compound & space group & case & method & remark & result \\
\hline
Si on C's site near the interface of nitrided SiO2 on the polar faces of 4H-SiC & - & 0.7 Å into the 4H-SiC from interface 1, the Si face, (0001), of 4H-SiC against nitrided SiO2, at a site bonded to 4 Si & TASK & one site in one model; one charge is only metastable; includes a wider rearrangement of the stack; its rebonding leaves an atom further out short of a bond; not converged with the cell's size; the same calculation in HSE06 missed its lab check & thermodynamic transition level ε(+4/+2) relative to the 4H-SiC valence band maximum -0.87 eV \\
HfN & Fm-3m & free-standing 1.35 nm thick (100) film, 6 atomic layers, 300 K, current along [001] & RPBE on rescaled r²SCAN geometries & not checked against measurements & conductance per unit width in the ballistic limit (Fermi energy shifted by -0.2 eV) 14.7 G₀/nm; conductance per unit width in the ballistic limit (Fermi energy shifted by -0.1 eV) 14.6 G₀/nm; conductance per unit width in the ballistic limit (Fermi energy shifted by +0.1 eV) 14.5 G₀/nm; conductance per unit width in the ballistic limit (Fermi energy shifted by +0.2 eV) 14.7 G₀/nm \\
a-HfO2 (6.7 OH/nm²) & - & N atom (in C4H12HfN2; bonded to 2 C and Hf) of the adsorbed product of the step O-H* + O-Hf(NMe2)3* → (O)2Hf(NMe2)2* + HNMe2 (earlier: Hf(NMe2)4 binds at O-H and loses NMe2 as HNMe2), surface coverage 0.84 nm⁻² & r²SCAN on r²SCAN+rVV10 geometries & one small patch, and a learned potential made the glass; the product may have lower forms & Bader charge on N in the ground state -1.31 e; final-state Bader charge of N, including the core-hole charge -1.20 e; adsorbate's uptake of Bader electrons in response to core ionisation (overstates the charge transfer) 0.22 \\
amorphous multicomponent oxide with In, Ga and Zn cations in a mole ratio of 1:1:4 & - & O atom (neighbours Ga at 1.84 Å (which has 4 O), Zn at 1.95 Å (4 O), Zn at 1.98 Å (5 O), Zn at 2.29 Å (4 O); 3.01 Å from the defect) at interstitial H (charge -1; as H on metal; nearest metals Zn at 1.6 Å, Zn at 1.7 Å, In at 2.9 Å, In at 2.9 Å and Zn at 3.0 Å) & r2SCAN & such values missed their lab check; a learned potential made the glass; usually not the lowest form at this charge & ¹⁷O quadrupolar coupling constant C_Q -2.99 MHz; EFG asymmetry parameter η 0.57 \\
4H-silicon carbide & - & phosphorus substitutional on silicon neighboring a titanium substitutional on silicon, 4H polytype, charge 0, spin 1/2, on the quasi-cubic site of Si and the quasi-cubic site of Si, about C1 symmetry, nucleus: Si with 4 C at 1.87 to 1.90 Å, 3.03 Å from the atom with the most spin & DD-PBE0 on HSE06 geometries & the isotropic part lacks core polarization & Si-29 contact hyperfine constant -24.7 MHz; anisotropic ²⁹Si hyperfine constant b (A∥ = a + 2b) -0.71 MHz \\
the aqueous cleavage of the Zn-O bond of Zn(OH)(H2O)2-OGa(OH)2(H2O) (a cluster model of an oxide of In, Ga, Zn or Sn, such as IGZO or ITO) by HF with H3O⁺ & - & 3 further explicit waters, etchant at 1 mol/L, its parts already together, a path on which the metal first binds the new group & ωB97M-V/SMD//B3LYP-D4 & this method missed its lab check; includes the metal's uptake of water; the metal may hold too few waters; forms with a further bridge, which can be much lower, were left out & relative Gibbs energy of the pre-reactive complex (25 °C, separated reactants as zero) -89.6 kJ mol⁻¹; Gibbs free energy of the first transition state (Zn-F bond formation) relative to the separated reactants at 25 °C -58.5 kJ mol⁻¹; Gibbs energy with respect to the infinitely separated reactants of the intermediate with the bond intact and a new group other than water coordinated to the metal at 25 °C -83.7 kJ mol⁻¹; free energy of the product complex with respect to the isolated reactants at 25 °C -79.8 kJ mol⁻¹ \\
AlGa3P4 & #215 & sulfur substitutional on phosphorus, atomically ordered alloy & DD-RSH-CAM + a hydrogenic model with r²SCAN's band mass & this method missed its lab check & (0/+) level relative to the valence band maximum 2.33 eV; donor ionization energy (0/+) 0.04 eV \\
gaseous RhO & - & name: rhodium monoxide & binary-encounter-Bethe (BEB) theory on G0W0 levels//ωB97X-D3(BJ) & not checked against measurements & 70 eV total electron ionisation (EI) cross-section 8.54 Å²; 100 eV total electron ionisation (EI) cross-section 8.46 Å²; 200 eV total electron ionisation (EI) cross-section 7.04 Å²; 500 eV total electron ionisation (EI) cross-section 4.33 Å²; 1000 eV total electron ionisation (EI) cross-section 2.67 Å² \\
non-crystalline Ga-Zn oxide of metal composition Ga:Zn = 1:1 & - & H atom (neighbours Ga at 1.56 Å (which has 2 O), Ga at 1.96 Å (4 O); nearest O at 2.30 and 2.50 Å) at an O vacancy with one H 2.5 Å away (charge 0; as H on metal; the missing O was bonded to 1 Ga and 2 Zn; the metals nearest to the vacant site are Ga at 1.6 Å, Zn at 1.7 Å, Zn at 2.3 Å, Ga at 3.2 Å and Ga at 3.4 Å) & r2SCAN & not checked against measurements; a learned potential made the glass; this form is never the stable one in HSE06 & isotropic ¹H HFCC 160 MHz; ¹H hyperfine interaction along the principal axis of weakest coupling 158 MHz; A_mid(¹H) (hyperfine principal value of intermediate magnitude) 160 MHz; principal ¹H hyperfine coupling constant of greatest magnitude 163 MHz \\
iridium diffusion along the (11-21)[1-100] symmetric tilt grain boundary in hexagonal close-packed ruthenium & - & - & RPBE & the same calculation in r2SCAN missed its lab check & sum of migration energy along [1-100] and any defect formation energy 3.12 eV; sum of migration energy along [11-2-6] and any defect formation energy 3.14 eV; change in diffusion activation energy from bulk to boundary (direction of lowest activation energy) -1.90 eV; effective boundary activation energy with segregation, Qgb + E_seg, minus the bulk activation energy (lowest-Q direction) -1.90 eV \\
bare amorphous Al2O3 & - & surface Al atom (bonded to 4 O, and to Cl of the adsorbate; 1.0 Å below the adsorbate-free surface's top heavy atom) beside reacted ZrCl4 (split into Cl3Zr (on Al and O) and Cl (on Al)), coverage 0.90 per nm² & r²SCAN ΔSCF on r²SCAN+rVV10 geometries & its lab check passed, but had no case like this; one small patch, and a learned potential made the glass; other products may be lower & Al 2p3/2 core-level shift with respect to the substrate line 0.35 eV; Al 2p3/2 initial-state shift vs. the substrate line 0.43 eV; ΔBE_final(Al 2p3/2) vs. substrate peak -0.08 eV \\
TiB2 & P6/mmm & AlB2-type structure, in shear on (0001) along [1-100], other stresses relaxed & PBEsol & not checked against measurements & critical engineering shear strain at the stress peak 28 % \\
interstitial O near the interface of amorphous Al2O3 on amorphous SiO2 & - & 0.3 Å into the amorphous SiO2 from interface 2, bonded to 1 Al + 1 O + 1 Si at charge 0, bonded to 3 Al at charge -2 & r2SCAN & one site in one model; shallow levels aren't counted; its depth differs with its charge & stable charge state q at EF = EV (amorphous Al2O3) 0.00 e; stable charge state with the Fermi level at the conduction band minimum of a-Al2O3 -2 e \\
diamond(100)-(2×1), with one H on each dimer atom, after replacing 11.9 H per nm² by F & - & removal of one surface atom as CF4(g), 1.01 nm² supercell & rev-vdW-DF2//r²SCAN+rVV10 & not checked against measurements; an upper bound & energy cost of removal at the easiest site found, with any ligands abstracted from the surface 7.23 eV \\
non-crystalline Ga-Zn oxide of metal composition Ga:Zn = 1:5 & - & O atom (bonded to 5 Zn at 1.92 to 2.47 Å), defect-free quenched configuration #6 & HSE06 on r²SCAN geometries & such values missed their lab check; a learned potential made the glass; the sign means little, as η is near 1 & ¹⁷O quadrupolar coupling constant C_Q 3.78 MHz \\
a-SiO2 (4.1 OH/nm²) & - & reaction O-H* + O-As(NMe2)2* → (O)2As(NMe2)* + HNMe2 (later ligand exchange; following O-H* + As(NMe2)3 → O-As(NMe2)2* + HNMe2; the grafted As is bonded to one O of the surface), cell area 1.45 nm² & RPBE//r²SCAN+rVV10 & r2SCAN+rVV10 missed its lab check on barriers; a lower path may exist; one patch of a glass that a learned potential made; the saddle covers only part of the step & activation energy Ea 0.71 eV; reverse barrier from the adsorbed products 0.60 eV \\
rhodium & #225 & (111) cleavage with Cu replacing Rh atoms at the fracture plane, Γ_Cu = 4.0 nm⁻² (1 per 4 primitive 2D cells), cell charge q = 0, cut between atomic planes spaced by 2.19 Å, post-cleavage state with Cu on the geometry-optimized surface & r2SCAN & r2SCAN probably overstates the clean faces' magnetism & partial charge on copper from Bader analysis 0.19 e; minimum Cu-Rh distance 2.685 angstrom; height of copper relative to the outermost substrate atom 0.04 angstrom \\
H-terminated Si(100)-(2×1) (one H per dimer atom) & - & etch step (*Si)2(*SiH)Si• + SF6(g) → (*Si)2(*SiH)SiF + SF5(g) (the dangling bond taking F from SF6), cell area 1.18 nm² & RPBE//r²SCAN+rVV10 & not checked against measurements & pre-reaction adsorption energy (negative = favorable) 0.18 eV; reaction energy from separated reactants to separated products -1.77 eV; energy of reaction from infinitely separated reactants to surface-bound products prior to desorption -1.70 eV; E_des of the gaseous product -0.07 eV \\
a free-standing (-111) film of 6 cation layers cut from monoclinic (P21/c) Hf0.5Zr0.5O2 & - & Hf and Zr in alternate planes, with 2 H2O taken up on each face, doped with 1 Ti for Hf per 44 Å² cell, dopants in the second cation layer at the face with the higher vacuum level before doping & r²SCAN on r²SCAN+rVV10 geometries & the same calculation in r2SCAN+rVV10 missed its lab check & E_segr relative to Ti in the middle of the slab (negative means segregation is preferred) 0.001 eV per Ti \\
RuAl(110)/FE-Hf0.5Zr0.5O2(001) (Pca2_1)/RuAl(110) junction at zero bias (short circuit) & - & 8 cation planes thick, ordered alloy, CsCl-type RuAl strained to fit the film, abrupt single-domain model, polarization counted from cubic fluorite, with 1/2 H added for each outermost cation at its top interface, polarized toward the top interface, planes counted from the interface that the polarization points away from & r²SCAN+rVV10 & not checked against measurements & DOS at the Fermi level in cation layer 1 0.060 per eV per cation; DOS at the Fermi level in cation layer 2 0.0030 per eV per cation; DOS at the Fermi level in cation layer 3 0.00024 per eV per cation; DOS at the Fermi level in cation layer 4 1.8e-05 per eV per cation; DOS at the Fermi level in cation layer 5 3.2e-05 per eV per cation; DOS at the Fermi level in cation layer 6 0.00039 per eV per cation \\
vacancy on a Si site near the interface of pseudomorphic Ge on (001) Si & - & 3.4 Å into Si from interface 1, 4-fold Si-coordinated site & HSE06 & one site in one model; a nearby site is lower; a lower state of another sort isn't counted; the defect moves or rebonds away from this site; this method missed its lab check & effective correlation energy U (negative for negative-U behavior), charge state -1 0.12 eV \\
SiH3Cl adsorbed on Ru/Si-terminated CsCl-type RuSi(110) precovered with 2.1 tmm per nm² & - & 0.97 nm² cell, tmm: trimethylenemethane & optB88-vdW//rev-vdW-DF2 & the same calculation in rev-vdW-DF2 missed its lab check on clean surfaces; it may split as it lands & energy of adsorption (negative = exothermic) -1.59 eV \\
amorphous multicomponent oxide with In, Ga and Zn cations in a mole ratio of 2:1:1 & - & hydroxyl's O at interstitial H (charge -1; with two electrons trapped on metals) & r2SCAN & such values missed their lab check; a learned potential made the glass; most sites may ionize in a larger cell; some sites aren't minima in HSE06; most sites include a lasting rearrangement of the glass; most sites are probably less stable than at charge +1 & ⟨abs(C_Q)⟩ of ¹⁷O over 4 sites bonded to 1 In, 1 Ga and 1 Zn 5.65 MHz; mean abs(C_Q) of ¹⁷O bonded to 1 In and 2 Zn (4 sites) 4.53 MHz \\
wurtzite AlN & P63mc & Co on Al's site, charge -2, spin 1, about C1 symmetry, nucleus: N with 3 Al at 1.81 to 1.82 Å and 1 Co at 2.11 Å, 2.11 Å from the atom with the most spin & DD-PBE0 on HSE06 geometries & - & isotropic part of the nitrogen-14 hyperfine tensor 1.71 MHz; ¹⁴N dipolar HFCC A_dip (A∥ = A_iso + 2A_dip) 0.63 MHz; spin-up minus spin-down electron count in the atom's Voronoi cell 0.005 electrons \\
NH2NH* on N(CH3)2-precovered Mo(110), 2.7 N(CH3)2 nm⁻² & - & supercell area of 1.12 nm² & rev-vdW-DF2 & this method missed its lab check on clean surfaces & reaction energy of formation from gaseous NH3 and gaseous H2 -0.15 eV; adsorption energy difference from the bare surface (positive if weaker) 0.23 eV \\
amorphous multicomponent oxide with In, Ga and Zn cations in a mole ratio of 3:2:1 & - & O atom (bonded to 2 In and 2 Ga; 3.90 Å from the defect) at an O vacancy holding one H (charge -1; as H on metal; the missing O was bonded to 1 In, 1 Ga and 1 Zn; nearest metals In at 1.9 Å, Ga at 2.0 Å, Zn at 2.4 Å, In at 2.5 Å and Ga at 3.0 Å) & HSE06 on r²SCAN geometries & such values missed their lab check; a learned potential made the glass; it may ionize in a larger cell; metals trap two of the electrons, and in HSE06 such forms are almost never as stable as charge +1; includes a lasting rearrangement of the glass & ¹⁷O quadrupolar coupling constant C_Q -3.12 MHz \\
gallium arsenide & - & arsenic-on-gallium antisite defect neighboring a beryllium substitutional on gallium, charge 0, Cs symmetry, local vibrational mode: the highest of 3 & HSE06 at r²SCAN's lattice & - & vibrational wavenumber in the harmonic approximation using a cell with 64 sites and a single k point 500 cm^-1 \\
Se-doped BP (F-43m, 6.7×10²⁰ cm⁻³, 1.56% of P sites substituted) & - & periodic neutral impurities, r2SCAN lattice of the undoped host, spin-orbit coupling neglected & r2SCAN & not checked against measurements & dopant scattering strength for electrons 0.04 eV from the band edge at scattering vector 0.69 Å⁻¹, as rms matrix element times cell volume 5 eV Å³ \\
gas-phase dissociative ionization e⁻ + MgCp(OSiMe3) → Mg(OSiMe3) + Cp⁺ + 2 e⁻ & - & - & PBE0-D3(BJ)//ωB97X-D3(BJ) & not checked against measurements & minimum energy thermochemically required for the reaction at 0 K 11.67 eV \\
the gas-phase oxidative addition MoHCp(CO)2 + HCl → MoH2CpCl(CO)2 & - & - & CCSD(T)//ωB97X-D3(BJ) & the same calculation in ωB97M-V missed its lab check on transition metals' reaction enthalpies & 298 K reaction enthalpy -132.2 kJ mol⁻¹ \\
amorphous multicomponent oxide with In, Ga and Zn cations in a mole ratio of 1:3:6 & - & O atom (bonded to 1 Ga and 3 Zn; 3.75 Å from the defect) at interstitial H (charge +1; as a hydroxyl; nearest metals Ga at 2.5 Å, Zn at 2.6 Å, In at 3.0 Å, Zn at 3.0 Å and Zn at 3.1 Å) & HSE06 on r²SCAN geometries & such values missed their lab check; a learned potential made the glass & ¹⁷O quadrupolar coupling constant C_Q -2.13 MHz \\
single W vacancy on WSi2(110) (C11b phase, Si/W termination) & - & surface reconstruction not considered & r²SCAN + transition-state theory with r²SCAN vibrations & this method missed its lab check on pure metals' adatoms; this ideal face wouldn't be stable in equilibrium & log10 of the defect diffusivity along [-110] in cm²/s at 300 °C -19.9 \\